First-principles data

1. NbP (001)/Nd2O2Se (0001) interface: r2SCAN+rVV10 (remark: this method failed a lab check: work of separation) W_sep 0.90 J/m²
2. luzonite-type InGa3P4, neutral point defect V_Ga, Ga-rich regime: DFT (r2SCAN) (remark: ends as P on Ga's site beside a vacancy of P) ΔEf 4.10 eV
3. K3Tl3MnO8 (R-3m): r2SCAN + SOC orbital magnetic moment of manganese with spins along [0.05 0.10 1] -0.020 Bohr magnetons, orbital magnetic moment of manganese with spins along [0.50 1 −0.01] -0.017 Bohr magnetons
4. RbOsO4F (C2/m): DFT (r2SCAN) main component Vzz of the EFG tensor at Os 9.01 ×10²¹ V/m², EFG asymmetry parameter η at the Os site 0.39
5. ErIr3B2 (P6/mmm), electrons: hybrid DFT (HSE06) maximum PF/τ at room temperature 0.65 ×10¹⁰ W/(m K² s), maximum PF/τ at 600 K 2.9 ×10¹⁰ W/(m K² s), maximum PF/τ at 900 K 7.4 ×10¹⁰ W/(m K² s)
6. I41/amd GdVO4(110) on I-42d SiO2(001): r2SCAN+rVV10 W_sep 1.12 J/m², potential step due to the interface dipole -1.33 eV
7. Ba(PF6)F (P-1), point defect Ba_i, at the defect's most favorable μ limit: r2SCAN with HSE06 band edges (remark: further charges may be stable) ΔEf(q = +1) with the Fermi energy at the VBM 0.42 eV
8. IrB3 (P63/mmc), 193Ir Mössbauer spectrum: DFT (r2SCAN) quadrupole splitting ΔEQ of Ir 0.23 mm/s
9. MgNi3B (Pm-3m): DFT (r2SCAN) ratio of bulk to shear moduli (K/G) 2.27, transverse wave speed cT 3.39 km s⁻¹
10. Cs2Hg2NiBr8 (C2/m): r2SCAN+U+rVV10 5p orbital population per Cs atom (occupied states) 6.0, centre of gravity of the occupied Cs 5p states with respect to the top of the valence band -6.77 eV, 5d orbital population per Hg atom (occupied states) 9.9, centre of gravity of the occupied Hg 5d states with respect to the top of the valence band -6.12 eV, 3d orbital population per Ni atom (occupied states) 8.3, centre of gravity of the occupied Ni 3d states with respect to the top of the valence band -3.74 eV
11. AuSn5P4 (I4/mmm), 197Au Mössbauer spectrum: DFT (r2SCAN) quadrupole splitting ΔEQ of Au 0.08 mm/s, main component Vzz of the EFG tensor at Au 0.76 ×10²¹ V/m², EFG asymmetry parameter η at the Au site 0.00
12. RbAcCuO3 (C2/m): r2SCAN shifted to the HSE06 gap Abbe number (νd) 7.7